{"compound": "a-HfO2 (6.7 OH/nm²)", "system": "reaction [C4H10N]* + HfCp(NMe2)3 → NMe2* + [C4H10N]Hf(C5H5)(NMe2)2 (HfCp(NMe2)3 = (cyclopentadienyl)tris(dimethylamido)hafnium) at a full inhibitor layer of butylamine (bound by BuNH2 + OH* → C4H10N* + H2O; 4.2 per nm²), less one molecule per cell,, supercell area of 1.19 nm²", "method": "r2SCAN+rVV10", "remark": "not checked against measurements; in the adsorbed product the ligand only bridges to the surface; one patch of a glass that a learned potential made", "reaction energy from the separated reactants to the adsorbed products [eV]": 0.10}
{"compound": "Ge-Ge bond cleavage by F⁻ in the germanium cluster model Ge(GeH3)3-GeH3 in water", "system": "3 additional explicit water molecules, 1 M etchant, direct pathway without adduct formation", "method": "r2SCAN-D4/SMD//B3LYP-D4", "remark": "this method missed its lab check; in ωB97M-V/SMD it lies below a neighboring minimum, so is no barrier from that side", "ΔG‡ of the first step (concerted Ge–F formation and Ge–Ge cleavage) measured from the separated reactants at 25 °C [kJ/mol]": 149.8}
{"compound": "gaseous TiCl2(NH2)2⁻", "system": "doublet, anion of: diamidodichlorotitanium", "method": "ωB97X-D3(BJ)", "center-to-ligand Ti-Cl separation [Å]": 2.354, "center-to-ligand Ti-N separation [Å]": 1.943, "angle between two Ti–Cl bonds [°]": 110, "θ_min(Cl–Ti–N) [°]": 109, "maximum Cl–Ti–N valence angle [°]": 111, "angle between two Ti–N bonds [°]": 106}
{"compound": "Si(110) with H termination away from the reaction site", "system": "reaction GeCl2(g) → GeCl2* (addition to dangling bonds; the Ge atom bridges the two sites) at two bonded surface atoms (bare Ge and bare Ge), surface supercell of 1.25 nm²", "method": "r2SCAN+rVV10", "zero-point correction to Ea from the adsorbed state [eV]": 0.00, "zero-point vibrational energy (ZPVE) correction to the TS energy, relative to the separated reactants [eV]": 0.02, "ZPE correction to the reaction energy, separated reactants → product [eV]": 0.05}
{"compound": "B4 zinc monoxide", "system": "vacancy-assisted diffusion of substitutional nickel on zinc sites, path: the lowest for long-range travel within one plane, charge -2", "method": "DFT (r2SCAN)", "remark": "a rival form or path lies close; the supercell may bias an open shell's anisotropy; not checked against measurements", "biaxial strain sensitivity of the activation energy for migration, (001) plane, tension positive [meV/%]": 70, "(∂Em/∂ε)_min over orientations, uniaxial stress along [100], tension positive [meV/%]": -14, "highest change in migration barrier per unit tensile strain over all orientations, uniaxial stress along [100] [meV/%]": 79}
{"compound": "the reaction MoOF3* → MoOF2* + F* on Mo(110)", "method": "rev-vdW-DF2", "remark": "this method missed its lab check", "barrier height from the adsorbed reactant to the transition state [eV]": 0.44}
{"compound": "gas-phase dissociative attachment (e + Zr(OH) → OH + Zr⁻)", "method": "B2GP-PLYP-D3(BJ)//ωB97X-D3(BJ)", "remark": "not checked against measurements; spin-contaminated; an atom's spin-orbit lowering may be too small", "thermochemical threshold at 0 K [eV]": 4.97}
{"compound": "aqueous-phase scission of the silicon–nitrogen bond in Si(NH2)3-NHBH2 (a molecular model for SiBN) by the F⁻ ion", "system": "extra explicit waters: 3, etchant: 1 M, mechanism: associative", "method": "DLPNO-CCSD(T)/CBS//B3LYP-D4 plus ωB97M-V/SMD solvation", "remark": "this method missed its lab check; the change with temperature is unreliable; ωB97M-V's Si-N barriers are far below those from measured etch rates", "log10 of the per-bond transition state theory rate in s⁻¹ at 80 °C in 1 M etchant": -6.7}